- InAlS3 (C2/m): r2SCAN+D3(BJ)-ATM calculated largest energy gap near the Fermi level 1.884 eV, calculated E_LUMO − E_HOMO 1.884 eV
- trinickel silicide (I4/mmm), (100) surface, 5.2 Å thick layer: r2SCAN calculated band gap 0.00 eV [experiment: bulk Ni3Si (Pm-3m): band gap 0 eV (metallic, no gap)]
- anticotunnite magnesium silicide, (010) surface, 4.2 Å thick layer: vdW-DF2 work function φ 3.57 eV
- ordered LiTe0.5S1.5 (P21/c), (010) surface, 5.7 Å thick layer: LDA electron affinity χ 3.65 eV
- Sr2Rh4InAs3 (P-4m2): OFR2 DOS within ~0.4 eV of EF 0.604 states/eV per atom
- BeZnGe2As4 (I-42m), Se substituting for As (Se_As), 1 out of 16: r2SCAN (remark: doubtful) substitutional energy 0.02 eV
- Ag2PdO2 (C2/m), (110) surface, 5.6 Å thick layer: MACE-MPA-0 (machine-learned potential) (remark: doubtful: the cells may differ in a second way, such as a distortion that only some of them made, so their differences needn't come from the stated change) E_surf 0.92 J/m²
- LaCrS3 (Pnma), P substituting for S (next to 2 Cr), 1 in 24: r2SCAN substitutional energy 2.12 eV
- Hf3IrAu2Al3 (P31m), neutral antisite Hf on the Au sublattice (Hf_Au), periodic cell with 27 atoms: r2SCAN average outward movement of the atoms coordinating the defect site 0.047 Å, largest displacement of a host atom 0.146 Å
- In6P2As3Sb (P3m1): HISS DOS within ~0.4 eV of EF 0.350 states/eV per atom
- HfAs (Cmcm), (001) surface, 17.5 Å thick layer: optB86b-vdW (remark: doubtful: it includes the strain energy of another functional's geometry) E_surf 2.03 J/m²
- Zr4V3N7 (R3m), S substituting for N (site 7 of 7), 4.76% S: r2SCAN (remark: doubtful) electron spin polarization in an energy window around EF 27.78 %, maximum local spin moment 1.752 μB